DFT results

We ran r2SCAN+rVV10 on BF$_3$ on the 2×1 reconstructed Si(100) surface terminated by one F per dimer atom (molecularly adsorbed at 0.85 per nm²) and found that its smallest interatomic distance between non-bonded adsorbate B and surface F atoms is 2.39 Å and its largest change in B-F bond length on adsorption is 0.017 Å.